DFT results

formula & symmetry & case & theory & remark & result \\
\hline
triclinic iron(II) hydrazinium sulfate (Fe(N2H5)2(SO4)2) & No. 2 & - & r2SCAN+U+rVV10 & - & vibrational free energy (50 K) 196 meV/atom; vibrational free energy (100 K) 195 meV/atom; vibrational free energy (200 K) 189 meV/atom; vibrational free energy (298 K) 179 meV/atom; vibrational free energy (600 K) 126 meV/atom; vibrational free energy (1000 K) 16 meV/atom \\
tetragonal AgBiMo4O14 & No. 79 & electrons in the conduction band & HSE06+SOC & - & highest power factor over relaxation time (300 K) 6.5 ×10¹⁰ W/(m K² s); highest power factor over relaxation time (600 K) 10 ×10¹⁰ W/(m K² s); highest power factor over relaxation time (900 K) 11 ×10¹⁰ W/(m K² s) \\
Hf5BN4 & I4/m & - & r²SCAN & - & rms displacement along one axis at 298 K (Hf) 0.052 Å; rms displacement along one axis at 298 K (B) 0.058 Å; rms displacement along one axis at 298 K (N) 0.061 Å \\
CaSn2O5 & P-1 & electrons & r2SCAN+SOC & - & highest power factor over relaxation time (300 K) 2.4 ×10¹⁰ W/(m K² s); highest power factor over relaxation time (600 K) 6.6 ×10¹⁰ W/(m K² s); highest power factor over relaxation time (900 K) 12 ×10¹⁰ W/(m K² s) \\
CsVMo2O8 & P-3m1 & - & r2SCAN+U & has imaginary modes; without LO-TO splitting & top optical phonon 962 cm⁻¹ \\
tetragonal LaIr2GeSi & No. 107 & - & PBEsol+SOC & - & plasma energy 3.8 eV; root mean square Fermi speed 0.51 ×10⁶ m/s; coupling weighted logarithmic mean phonon energy 17 meV; coupling weighted root mean square phonon energy 22 meV; lambda times mean square phonon energy 140 meV²; phonon energy below which half of lambda lies 15 meV \\
cubic Si3As4 & No. 215 & mobile holes (h⁺) & r2SCAN+SOC & The undoped crystal's own electrons and holes change the coefficient by 10 μV/K or more up to 10¹⁸ per cm³ at 600 K and up to 10¹⁹ at 900 K, and the second set's often at heavier doping and lower temperature too. Those values hang on the gap, and on giving electrons and holes the same relaxation time. r2SCAN usually makes a gap too narrow. HSE06 gives these bands a gap of 0.92 eV & Seebeck coefficient at 600 K (doping 1e+18 per cm³) 634 μV/K; Seebeck coefficient at 600 K (doping 1e+19 per cm³) 509 μV/K; Seebeck coefficient at 600 K (doping 1e+20 per cm³) 314 μV/K; Seebeck coefficient at 600 K (doping 1e+21 per cm³) 135 μV/K \\
monoclinic scandium(III) telluride (Sc2Te3) & No. 11 & - & r2SCAN+SOC & The undoped crystal's own electrons and holes change the coefficient by 10 μV/K or more up to 10¹⁸ per cm³ at 300 K, up to 10¹⁹ at 600 K and up to 10²⁰ at 900 K, and the second set's often at heavier doping and lower temperature too. Those values hang on the gap, and on giving electrons and holes the same relaxation time. r2SCAN usually makes a gap too narrow. HSE06 gives these bands a gap of 0.56 eV & undoped conductivity over relaxation time (third, 300 K) 0.020 ×10¹⁸ per Ω m s; undoped conductivity over relaxation time (third, 600 K) 0.55 ×10¹⁸ per Ω m s; undoped conductivity over relaxation time (third, 900 K) 2.1 ×10¹⁸ per Ω m s \\
YSbSe3 & P21/m & electrons & r2SCAN+SOC & The undoped crystal's own electrons and holes change the coefficient by 10 μV/K or more up to 10¹⁸ per cm³ at 900 K, and the second set's often at heavier doping and lower temperature too. Those values hang on the gap, and on giving electrons and holes the same relaxation time. r2SCAN usually makes a gap too narrow. HSE06 gives these bands a gap of 1.27 eV & highest power factor over relaxation time (300 K) 6.2 ×10¹⁰ W/(m K² s); highest power factor over relaxation time (600 K) 13 ×10¹⁰ W/(m K² s); highest power factor over relaxation time (900 K) 19 ×10¹⁰ W/(m K² s) \\
tetragonal AgMg2InSe4 & No. 121 & - & r2SCAN+rVV10 & - & rms displacement at 298 K (Se, c) 0.129 Å; rms displacement at 298 K (Se, perpendicular to c) 0.125 Å \\
tetragonal ordered Hf0.5Ti0.5N & No. 123 & - & r²SCAN & - & phonon energy below which half of the resistivity at 77 K lies 16 meV \\
L12 Cu3Au & Pm-3m & - & r²SCAN & - & vibrational free energy (50 K) 26 meV/atom; vibrational free energy (100 K) 21 meV/atom; vibrational free energy (200 K) 0.0 meV/atom; vibrational free energy (298 K) -33 meV/atom; vibrational free energy (600 K) -178 meV/atom; vibrational free energy (1000 K) -429 meV/atom \\